First-principles data

rutile SnO2 (P42/mnm), Mo on Sn's site, net spin 0 μB at charge +2 and 1 μB at charge +1 by DFT-r2SCAN (remark: such energies were too low in their lab check) -> vertical emission energy if radiative (electron capture at charge +2) 0.40 eV, vertical photoionization energy (hole release from charge +2) 1.38 eV
monoclinic Ga$_{2}$O$_{3}$, missing gallium atom paired with a nitrogen dopant on an oxygen site, 4 O around the Ga site (mean 1.84 Å) and 3 Ga around the O site (mean 1.87 Å), M = 0 μ_B for charge +2, 1 μ_B for charge +1 by DFT-r2SCAN (remark: one charge is never the lowest (negative U); the same atoms are lower as another defect; it has rearranged away from the named sites; the host also self-traps holes; such energies were too low in their lab check) -> vertical emission energy if radiative (hole capture at charge +1) 0.24 eV
monoclinic HfO2 (P21/c), vacancy of O next to a vacancy of O, on the O site with 4 Hf neighbours at a mean 2.20 Å and the O site with 3 Hf neighbours at a mean 2.08 Å, net spin 1 μB at charge +1 and 0 μB at charge 0 by DD-r2SCAN (remark: such values missed their lab check) -> vertical emission energy if radiative (electron capture at charge +1) 1.13 eV, vertical photoionization energy (electron release from charge 0) 2.71 eV
anatase (TiO$_{2}$), manganese dopant on a titanium site, total magnetization (μB): 3 for q = 0, 4 for q = -1 by DFT-HSE06 (remark: such energies were too low in their lab check) -> vertical emission energy if radiative (electron capture at charge 0) 0.26 eV, vertical photoionization energy (electron release from charge -1) 2.50 eV
ordered Hf$_{0.5}$Zr$_{0.5}$O$_{2}$ (Pc), tantalum dopant on a hafnium site, total magnetization (μB): 2 for q = -1, 1 for q = -2 by DD-r2SCAN (remark: one charge is never the lowest (negative U); the host also self-traps holes; such values missed their lab check) -> vertical emission energy if radiative (hole capture at charge -2) 4.07 eV
A-type La$_{2}$O$_{3}$, germanium dopant on a lanthanum site, total magnetic moment 1 μB for q = 0 and 0 μB for q = -1, metastable configuration at q = 0 by DD-r2SCAN (remark: one charge is never the lowest (negative U); the host also self-traps holes; such values missed their lab check) -> vertical emission energy if radiative (hole capture at charge -1) 1.64 eV, vertical photoionization energy (hole release from charge 0) 4.31 eV
MgO (Fm-3m), interstitial O, net spin 1 μB at charge +1 and 0 μB at charge 0 by DFT-r2SCAN (remark: such energies were too low in their lab check) -> vertical emission energy if radiative (electron capture at charge +1) 4.66 eV, vertical photoionization energy (hole release from charge +1) 1.04 eV
sapphire (Al$_{2}$O$_{3}$), missing oxygen atom paired with a magnesium dopant on an aluminum site, total magnetization (μB): 0 for q = +1, 1 for q = 0 by DD-r2SCAN (remark: such values missed their lab check) -> vertical emission energy if radiative (electron capture at charge +1) 3.53 eV, vertical photoionization energy (electron release from charge 0) 6.83 eV, vertical emission energy if radiative (hole capture at charge 0) 3.32 eV, vertical photoionization energy (hole release from charge +1) 6.62 eV
baddeleyite (ZrO$_{2}$), arsenic dopant on an oxygen site, O site surrounded by 3 Zr atoms averaging 2.09 Å away, m$_{tot}$(q = +3) = 0 μB, m$_{tot}$(q = +2) = 1 μB, q = +3 not in its ground-state configuration by HISS (remark: it has rearranged away from the named sites; one charge is never the lowest (negative U); such values missed their lab check) -> vertical emission energy if radiative (electron capture at charge +3) 1.12 eV, vertical photoionization energy (electron release from charge +2) 4.47 eV
4H-SiC, fluorine interstitial defect paired with a chlorine dopant on a carbon site, C(k) site, total magnetization 0 μ_B (q = +2) and 1 μ_B (q = +1) by DFT-HSE06 (remark: such energies were too low in their lab check) -> vertical emission energy if radiative (electron capture at charge +2) 0.54 eV, vertical photoionization energy (electron release from charge +1) 1.51 eV, vertical emission energy if radiative (hole capture at charge +1) 1.63 eV, vertical photoionization energy (hole release from charge +2) 2.60 eV
GaAs, missing arsenic atom paired with a sulfur dopant on an arsenic site, total magnetization (μB): 0 for q = +2, 1 for q = +1 by DFT-r2SCAN (remark: one charge is never the lowest (negative U); the pair isn't bound at some charges; such energies were too low in their lab check) -> vertical emission energy if radiative (electron capture at charge +2) 0.15 eV, vertical photoionization energy (hole release from charge +2) 0.81 eV
C (Fd-3m), Si on C's site next to a vacancy of C, net spin 2 μB at charge 0 and 1 μB at charge -1 by DD-r2SCAN (remark: such values missed their lab check) -> vertical emission energy if radiative (electron capture at charge 0) 3.81 eV, vertical photoionization energy (electron release from charge -1) 4.13 eV, vertical emission energy if radiative (hole capture at charge -1) 1.45 eV, vertical photoionization energy (hole release from charge 0) 1.78 eV